DFT results

rhodium (space group Fm-3m, cubic), decohesion at a (111) layer of interstitial fluorine atoms, fluorine sheet concentration 4.0/nm², equivalent to 1 in every 4 primitive planar cells, neutral supercell, split at an interlayer distance of 2.19 Å | PBEsol on rescaled r²SCAN geometries (remark: not checked against measurements; may be of another magnetic state) | change in the rigid work of separation per F atom (from the pure crystal's): -4.00 eV | peak traction (in rigid separation, estimated at r2SCAN's peak opening): 19.9 GPa | relative change in the peak traction (from the pure crystal's, estimated at r2SCAN's peak opening): -47.5 %